wurtzite-stannite Cu2MnSiS4, Si_Cu[0], pure-element reservoirs, 32-atom supercell by r2SCAN+rVV10 -> ΔEf 2.9 eV
α-cristobalite GeO2 (space group No. 92), V_Ge[0], in the germanium-rich limit, using a cell of 24 atoms by GGA-PBEsol -> ΔEf 11.4 eV
InGa6P7 (space group Imm2), neutral P vacancy (site 1 of 4), 28-atom cell, from the pure elements by PET-OMat-S (machine-learned potential) -> ΔEf 3.1 eV
Hf3S4Te2 (space group No. 164), H_i[0], pure-element reservoirs, 36-atom supercell by N12 (remark: doubtful: it includes the strain energy of another functional's geometry) -> ΔEf 0.9 eV
CdSnAs2 (space group P-4m2), neutral Cd-on-As antisite, 32-atom cell, from the pure elements by GGA-PBEsol (remark: doubtful) -> ΔEf 1.1 eV
MgLa2Y (space group C2/m), neutral La vacancy (13-fold site), 32-atom cell, from the pure elements by HSE (remark: doubtful: it includes the strain energy of another functional's geometry) -> ΔEf 1.9 eV
Sr4BiBr5 (space group No. 12), H_i[0], pure-element reservoirs, 30-atom supercell by GGA-PBEsol (remark: doubtful) -> ΔEf 0.8 eV
W2Ag2CuAl3 (space group No. 99), Cu_Ag[0], pure-element reservoirs, 32-atom supercell by HSE (remark: doubtful: it includes the strain energy of another functional's geometry) -> ΔEf -0.5 eV